First-principles data

With SG4, we obtain for Ag3InAl2Se6 in I-42d, no. 122 (remark: doubtful: it includes the strain energy of another functional's geometry) an energy per atom referenced to the I-4 atomic arrangement of 0.988 meV/atom.
Calculations on Al4Si2SeS in I-42m, no. 121 with DFT-LDA (remark: doubtful: it includes the strain energy of another functional's geometry) yield an energy per atom referenced to the I-4 atomic arrangement of 19.71 meV/atom.
Calculations on LiAgScAlSe4 in Ama2, no. 40 with optB86b-vdW (remark: doubtful: it includes the strain energy of another functional's geometry) yield an energy per atom referenced to the I-4 atomic arrangement of 67.70 meV/atom.
Calculations on Ag4Cl2IBr in Aem2 with DFT (r2SCAN) yield an energy per atom referenced to the I-4 atomic arrangement of 0.452 meV/atom.
With hybrid DFT (HSE06), we obtain for MgZnSn2As4 in Aem2 (remark: doubtful: it includes the strain energy of another functional's geometry) an energy per atom referenced to the I-4 atomic arrangement of 26.77 meV/atom.
With M06-SX, we obtain for Ag2InAsS4 in Fmm2, no. 42 (remark: doubtful: it includes the strain energy of another functional's geometry) an energy per atom referenced to the I-4 atomic arrangement of -37.51 meV/atom.
With AM05, we obtain for Na2AgBiS4 in P4/n, no. 85 (P-4 chemical order, 33% hetero-pairs) (remark: doubtful: it includes the strain energy of another functional's geometry) an energy per atom referenced to the I-4 atomic arrangement of -32.91 meV/atom.
With PET-MAD-S 1.6 (machine-learned potential), we obtain for Cu2ZnSnS4 in Ama2, no. 40 an energy per atom referenced to the I-4 atomic arrangement of 90.21 meV/atom.
Calculations on Cd2SnSiAs4 in Ama2 with SCAN (remark: doubtful: it includes the strain energy of another functional's geometry) yield an energy per atom referenced to the I-4 atomic arrangement of 37.97 meV/atom.
With SCAN+rVV10, we obtain for Cu2ZnGeTe4 in Aem2, no. 39 (remark: doubtful: it includes the strain energy of another functional's geometry) an energy per atom referenced to the I-4 atomic arrangement of 47.10 meV/atom.
With DFT (r2SCAN), we obtain for SiGeS4 in C2, no. 5 an energy per atom referenced to the I-4 atomic arrangement of 3.298 meV/atom.
Calculations on LiAgIn2Se4 in Ama2, no. 40 with hybrid DFT (HSE06) (remark: doubtful: it includes the strain energy of another functional's geometry) yield an energy per atom referenced to the I-4 atomic arrangement of 52.68 meV/atom.
Calculations on BeZnGe2N4 in Ama2, no. 40 with hybrid DFT (HSE06) yield an energy per atom referenced to the I-4 atomic arrangement of 70.95 meV/atom.
Calculations on BeHgGe2P4 in Fmm2, no. 42 with DFT (PBEsol) yield an energy per atom referenced to the I-4 atomic arrangement of 5.562 meV/atom.
With PBEsol+D3(BJ), we obtain for MgBeSnPbAs4 in C2, no. 5 (chemically ordered, C2) (remark: doubtful: it includes the strain energy of another functional's geometry) an energy per atom referenced to the I-4 atomic arrangement of -5.231 meV/atom.
With DFT (PBEsol), we obtain for CuAgAl2Te4 in Ama2, no. 40 an energy per atom referenced to the I-4 atomic arrangement of 56.78 meV/atom.
Calculations on Li2InBS4 in Ama2, no. 40 with DFT-LDA (remark: doubtful: it includes the strain energy of another functional's geometry) yield an energy per atom referenced to the I-4 atomic arrangement of 43.80 meV/atom.
Calculations on NaLiInGaS4 in P1 with DFT (r2SCAN) (remark: doubtful: it includes the strain energy of another functional's geometry) yield an energy per atom referenced to the I-4 atomic arrangement of 74.30 meV/atom.
With BEEF-vdW, we obtain for Li2BeSiTe4 in Fmm2, no. 42 (remark: doubtful: it includes the strain energy of another functional's geometry) an energy per atom referenced to the I-4 atomic arrangement of 48.09 meV/atom.
Calculations on Li2TlGaSe4 in Aem2, no. 39 with DFT (r2SCAN) (remark: doubtful: it includes the strain energy of another functional's geometry) yield an energy per atom referenced to the I-4 atomic arrangement of 30.57 meV/atom.
With DFT-LDA, we obtain for CuHg2GaSe4 in Aem2, no. 39 (remark: doubtful: it includes the strain energy of another functional's geometry) an energy per atom referenced to the I-4 atomic arrangement of 8.104 meV/atom.
With revM06, we obtain for Cu2ZnGeS4 in Ama2, no. 40 (remark: doubtful: it includes the strain energy of another functional's geometry) an energy per atom referenced to the I-4 atomic arrangement of 10.51 meV/atom.
Calculations on CuAgGa2Se4 in P1, no. 1 with hybrid DFT (HSE06) (remark: doubtful: it includes the strain energy of another functional's geometry) yield an energy per atom referenced to the I-4 atomic arrangement of 62.56 meV/atom.
With B1WC, we obtain for CsRb2ReO4 in P-42c, no. 112 (remark: doubtful: it includes the strain energy of another functional's geometry) an energy per atom referenced to the I-4 atomic arrangement of 3.213 meV/atom.